{"formula": "low quartz (SiO2)", "case": "point defect V_O, q = +2", "xc": "r²SCAN", "Bader charge of Si (one atom 1.5 Å from the defect's centre) [e]": 3.21, "Bader charge of O (mean over 2 atoms 1.8 Å from the defect's centre) [e]": -1.60, "Bader charge of O (one atom 1.9 Å from the defect's centre) [e]": -1.60, "Bader charge of Si (one atom 3.1 Å from the defect's centre) [e]": 3.24, "Bader charge of Si (mean over 2 atoms 3.2 Å from the defect's centre) [e]": 3.23, "Bader charge of O (mean over 2 atoms 3.3 Å from the defect's centre) [e]": -1.63}
{"formula": "clean CoSi2(111) with the surface stacking sequence Si/Co/Si", "case": "surface Si atom (bonded to 3 Co and 3 Si, and to C of the adsorbate; level with the adsorbate-free surface's top heavy atom) beside reacted GaEt3 (split into C4H10Ga (on Co and Si) and C2H5 (on Si)), areal coverage of 0.91 per square nanometer", "xc": "r²SCAN on r²SCAN+rVV10 geometries", "remark": "other products may be lower", "Bader charge of Si (ground state) [e]": 1.04, "Bader charge of Si (with the core hole, counting its charge) [e]": -0.03}
{"formula": "4H-SiC", "sg": "P6_3mc", "case": "Ge_Si-O_C, 4H polytype, charge 0, on the Si site with 4 C at 1.89 to 1.90 Å and the C site with 4 Si at 1.89 Å", "xc": "r²SCAN", "Bader charge of Si (one atom 3.5 Å from the defect's centre) [e]": 2.78, "Bader charge of C (one atom 3.6 Å from the defect's centre) [e]": -2.71, "Bader charge of C (mean over 2 atoms 3.7 Å from the defect's centre) [e]": -2.79, "Bader charge of Si (one atom 4.2 Å from the defect's centre) [e]": 2.78, "Bader charge of Si (one atom 4.8 Å from the defect's centre) [e]": 2.74}
{"formula": "bare β-Si3N4(0001)", "case": "surface Si atom (bonded to 3 N, and to O of the adsorbate; 1.6 Å below the adsorbate-free surface's top heavy atom) beside adsorbed atomic O, coverage 0.67 per nm²", "xc": "r²SCAN on r²SCAN+rVV10 geometries", "remark": "the surface is metastable, as it has a lower form; a bond of the surface opens", "Bader charge of Si (ground state) [e]": 3.11, "Bader charge of Si (with the core hole, counting its charge) [e]": 3.11}
{"formula": "adsorbate-free Si(100) with buckled Si-Si dimers in a p(2×2) arrangement", "case": "Si atom (bonded to N and 3 C; one of 2 alike) of intact adsorbed SiMe3(NHSiMe3), areal coverage of 0.85 per square nanometer", "xc": "r²SCAN on r²SCAN+rVV10 geometries", "remark": "at best metastable, as a reacted form is lower", "Bader charge of Si (ground state) [e]": 2.83, "Bader charge of Si (with the core hole, counting its charge) [e]": 1.99, "adsorbate's gain of Bader electrons with the core hole (which overstates the charge transfer)": 0.18}
{"formula": "clean NiSi(010) (Pnma setting, b the shortest axis)", "case": "surface Si atom (bonded to 4 Ni and Si, and to C of the adsorbate; 0.1 Å above the adsorbate-free surface's top heavy atom) beside intact adsorbed MgCp2, areal coverage of 0.89 per square nanometer", "xc": "r²SCAN on r²SCAN+rVV10 geometries", "remark": "the thin slab distorts; the surface is metastable, as it has a lower form; partly dissociated, with a bond stretched by over 18%; at best metastable, as a reacted form is lower", "Bader charge of Si (ground state) [e]": 0.81, "Bader charge of Si (with the core hole, counting its charge) [e]": -0.04}